Simulation summary

Q: What does PBEsol + Boltzmann transport give for CaAg2Ge2 (space group I4/mmm) (remark: the same calculation in r2SCAN missed its lab check)?
A: The electron-phonon resistivity at 673 K along [100] is 31.6 micro-ohm cm, the ρc(673 K), phonon-limited is 18.0 micro-ohm cm and the ρph,avg at 673 K (average over directions) is 25.3 micro-ohm cm.

Q: What does r2SCAN + Boltzmann transport give for Os (osmium) (space group P6₃/mmc, #194)?
A: The electron-phonon resistivity at 673 K along [100] is 20.0 micro-ohm cm, the ρc(673 K), phonon-limited is 13.4 micro-ohm cm and the ρph,avg at 673 K (average over directions) is 17.2 micro-ohm cm.